Calculated properties

[LDA] (1 0 0) tetragonal Ni4Zn3Ge surface (#139), 9.6 Å film: density of states N(E) averaged over approximately E_F ± 0.2 eV = 0.528 states/eV per atom
[PBEsol] (1 0 0) tetragonal Ti2ZnSn surface (#139), 6.0 Å film: density of states N(E) averaged over approximately E_F ± 0.2 eV = 1.047 states/eV per atom
[r2SCAN] (1 1 0) tetragonal Fe3Pt2Ni surface (#123), 3.7 Å film: density of states N(E) averaged over approximately E_F ± 0.2 eV = 0.769 states/eV per atom, maximum atom-resolved spin moment = 3.386 Bohr magnetons
[r²SCAN+D3(BJ)-ATM] (0 1 0) orthorhombic Ag2AsS3 surface (#44), 5.7 Å film: density of states N(E) averaged over approximately E_F ± 0.2 eV = 0.171 states/eV per atom
[r²SCAN+rVV10] (1 0 0) tetragonal Au2Cu2SnBi surface (#107), 8.4 Å film (remark: doubtful): density of states N(E) averaged over approximately E_F ± 0.2 eV = 0.372 states/eV per atom
[HSE06] BaIr8P4 (I4/m), (110) surface, 14.6 Å film: density of states N(E) averaged over approximately E_F ± 0.2 eV = 0.323 states/eV per atom
[LDA] Sc3Pt2, thin film exposing the (10-10) face, about 12 Å thick, with Pd for the outermost Pt: density of states N(E) averaged over approximately E_F ± 0.2 eV = 0.891 states/eV per atom
[r2SCAN] (1 0 0) monoclinic VTaC2 surface (#12), 6.5 Å film: density of states N(E) averaged over approximately E_F ± 0.2 eV = 0.472 states/eV per atom
[PBEsol+SOC] (1 1 0) tetragonal RhCo surface (#123), 9.2 Å film: density of states N(E) averaged over approximately E_F ± 0.2 eV = 1.832 states/eV per atom, maximum atom-resolved spin moment = 1.925 Bohr magnetons, maximum absolute m_orb over all atomic sites = 0.137 Bohr magnetons
[LDA] (0 0 1) orthorhombic Pt6Pd5Ga surface (#71), 11.7 Å film: density of states N(E) averaged over approximately E_F ± 0.2 eV = 1.394 states/eV per atom
[mBEEF] TiNb2Mn3 (P4/mmm), (110) surface, 8.5 Å film (remark: doubtful): density of states N(E) averaged over approximately E_F ± 0.2 eV = 0.698 states/eV per atom, spin polarization near the Fermi level = -39.98 %, maximum atom-resolved spin moment = 2.911 Bohr magnetons
[r2SCAN] NbRhPt3 (Cmcm), (001) surface, 3.9 Å film: density of states N(E) averaged over approximately E_F ± 0.2 eV = 0.863 states/eV per atom
[r2SCAN] (11-20) trigonal TaWN surface (#156), 4.6 Å film: density of states N(E) averaged over approximately E_F ± 0.2 eV = 0.798 states/eV per atom
[HSE06] (10-10) trigonal CoAgAl2 surface (#164), 9.8 Å film: density of states N(E) averaged over approximately E_F ± 0.2 eV = 0.229 states/eV per atom, spin polarization near the Fermi level = -14.10 %, maximum atom-resolved spin moment = 1.828 Bohr magnetons
[PBEsol] Sc5Pd4Al (P4/mmm), (110) surface, 4.6 Å film (remark: doubtful): density of states N(E) averaged over approximately E_F ± 0.2 eV = 0.861 states/eV per atom
[HSE06] Ru2CoNi (R-3m), (11-20) surface, 5.2 Å film: density of states N(E) averaged over approximately E_F ± 0.2 eV = 0.436 states/eV per atom, spin polarization near the Fermi level = 0.24 %, maximum atom-resolved spin moment = 2.232 Bohr magnetons